With r²SCAN, we obtain for Au2Ga2HfSr [P-6m2, No. 187] a basal-plane ρe-ph at 300 K of 19.63 uOhm cm, a phonon contribution to the c-axis resistivity at 300 K of 26.93 uOhm cm, a dimensionless electron–phonon coupling λel-ph of 0.211 and an electronic mean free path at T = 300 K of 12.50 nm. With HISS, we obtain for Li3Pt [Pmmm, No. 47] a N(E) within ~0.2 eV of EF of 0.247 states/eV per atom and a Fermi velocity averaged over the Fermi surface of 8.379 10⁵ m/s. Calculations on ordered NaSe0.75S0.25 [P3m1, No. 156] with HSE06 yield a calculated smallest direct gap of 1.635 eV. Calculations on Ba2CrSbSO5 [I4mm] with PBEsol yield a volume of 14.6 A^3/atom. Calculations on CuInTi [P63/mmc, No. 194] with r²SCAN yield a formation enthalpy of -0.15 eV/atom. Calculations on cristobalite-type NOP [I212121, No. 24] with HSE06 yield a calculated bandgap of 6.87 eV. With PET-OMat-S+D3(BJ) (machine-learned potential), we obtain for BaTiO3 (barium titanate) [Amm2, No. 38] (shear strain of +2.25% between the [100] and [001] directions) a strain energy of 1.596 meV atom⁻¹ and a tangential stress of 2.102 GPa. Calculations on Mo2PtTi3 [P4/mmm, No. 123] (under 6 GPa) with r²SCAN yield a frequency of the lowest Γ-point optical mode (negative values denote imaginary frequencies) of 68.30 cm-1. Calculations on Al2NOSc6 [Fm-3m, No. 225] with WC yield a formation enthalpy of -1.38 eV/atom. Calculations on PtTe4Ti [P-3m1, No. 164] with HSE06+D3(BJ) yield a N(E) within ~0.2 eV of EF of 0.279 states/eV per atom. Calculations on MnMo3S8 [R-3m, No. 166] with r2SCAN+rVV10 (remark: doubtful: the cell and its end members may not have kept one structure) yield a ΔH_mix relative to MnS2 (R-3m) and MoS2 (R-3m) of 56.19 meV atom⁻¹. With PBEsol, we obtain for LiAuTe [P63mc] a calculated bandgap of 0.00 eV. With r²SCAN, we obtain for Cu2Y2Zn [Immm, No. 71] a formation enthalpy of -0.30 eV/atom. With r2SCAN+rVV10, we obtain for Pt2SSe2Te [P3m1, No. 156] a volume of 21.5 A^3/atom. With HSE06, we obtain for BaScZn4 [Pmmm, No. 47] a formation enthalpy of -0.17 eV/atom. Calculations on AlAs2B [R3m, No. 160] (+2% biaxial strain parallel to (0001)) with PBEsol0 yield a calculated smallest direct gap of 1.732 eV.